Calculated properties

Q: What does DFT-PBEsol give for orthorhombic RuCo5 [Cmmm]?
A: The E_f is 0.12 eV per atom.

Task: estimate the hybrid DFT (HSE06) result for Ti2Ru [P-3m1].
Answer: E_f -0.65 eV per atom

Task: estimate the hybrid DFT (HSE06) result for AuTlBr4 [C2/m] (remark: doubtful: it includes the strain energy of another functional's geometry).
Answer: E_f -0.51 eV per atom

Task: estimate the DFT (r2SCAN) result for monoclinic sodium bismuth double tungstate (NaBiW2O8) [C2/m].
Answer: E_f -2.17 eV per atom

Task: estimate the hybrid DFT (HSE06) result for ZnSiPBi [Cc].
Answer: E_f -0.05 eV per atom

Q: What does DFT (r2SCAN) give for tetragonal CoNi12Cu3 [P4/mmm]?
A: The E_f is 0.04 eV per atom.

Task: estimate the WC result for hexagonal Hf4ZnGaN2 [P-6m2] (remark: doubtful: it includes the strain energy of another functional's geometry).
Answer: E_f -1.25 eV per atom

Q: What does DFT-PBEsol give for orthorhombic PbSn2HgTe4 [Imma] (Imma site ordering, fraction of unlike pairs = 46%)?
A: The E_f is -0.24 eV per atom.

Q: What does BEEF-vdW give for trigonal ordered Cd0.625Hg0.375S [P3m1] (P3m1 site ordering, fraction of unlike pairs = 25%)?
A: The E_f is -0.45 eV per atom.

Task: estimate the DFT-PBEsol result for tetragonal Y3PdMg2 [P4/mmm].
Answer: E_f -0.35 eV per atom

Task: estimate the DFT-PBEsol result for Ca4RhGa3 [Pmm2].
Answer: E_f -0.47 eV per atom

Q: What does SevenNet-l3i5 (machine-learned potential) give for monoclinic Ga2Ti2O7 [C2/m]?
A: The E_f is -2.42 eV per atom.

Q: What does DFT-PBEsol give for hexagonal CaBi2HfO6 [P-6m2]?
A: The E_f is -2.11 eV per atom.

Q: What does MS-PBEl give for trigonal ordered Zr0.5Ti2.5C2 [P3m1] (remark: doubtful: it includes the strain energy of another functional's geometry)?
A: The E_f is -0.72 eV per atom.

Q: What does DFT (r2SCAN) give for rhombohedral In4AuSb5 [R-3m]?
A: The E_f is -0.05 eV per atom.

Q: What does PET-OMat-S (machine-learned potential) give for tetragonal Cr5Ir [P4/mmm]?
A: The E_f is 0.02 eV per atom.

Q: What does DFT-PBEsol give for trigonal PbSnZnSe3 [P3m1]?
A: The E_f is -0.43 eV per atom.

Q: What does DFT-PBEsol give for orthorhombic NiGaF5 [Immm]?
A: The E_f is -2.06 eV per atom.

Q: What does SevenNet-l3i5+D3(BJ) (machine-learned potential) give for monoclinic MgAgAlSe3 [Cc]?
A: The E_f is -0.77 eV per atom.

Q: What does hybrid DFT (HSE06) give for orthorhombic Ti3Co3IrAl [C2221]?
A: The E_f is -0.79 eV per atom.

Q: What does BEEF-vdW give for tetragonal Hf3Ni4 [I4/mmm]?
A: The E_f is -0.37 eV per atom.

Q: What does DFT (r2SCAN) give for tetragonal MoRu2RhAl2 [P4mm]?
A: The E_f is -0.59 eV per atom.

Task: estimate the DFT (r2SCAN) result for Ga6N3P2As [Pmm2].
Answer: E_f -0.34 eV per atom

Task: estimate the OFR2 result for cubic TaIr [Pm-3m].
Answer: E_f -0.27 eV per atom